According to r2SCAN, Ba3ZnTa2O9 (space group P-3m1) has a K0 of 152 GPa.

According to r2SCAN, CuGa5O8 (space group F-43m) has a volumetric mass density of 6.22 g/cc, an E_hull (compound itself excluded from the hull) of 82 meV per atom and an atomisation energy per atom of 4.76 eV/atom.

According to r²SCAN+U+rVV10, Ag2MgO4 (space group I4_1/amd) has an average volume per atom of 13.1 Å³ per atom.

According to r²SCAN+rVV10, BaPt2SnBi (space group P2_1/m) has an average volume per atom of 24.9 Å³ per atom.

According to DD-r²SCANH with spin-orbit coupling, InAl2Sb3 (space group Cc) has a DD-r²SCANH Eg(min. direct) − Eg(fundamental) of 0.00 eV.

At the r2SCAN level, the (102) surface of CdZnSn2As4 (space group I-4) shows a surface energy per unit area of 0.63 J/m².

At the r²SCAN+rVV10 level, the (201) facet of AgZnInTe3 (space group C222_1) shows a surface energy per unit area of 0.46 J/m².

At the r²SCANh level, Sr15PdGe16O48 (space group Imm2) shows an average volume per atom of 10.9 Å³ per atom.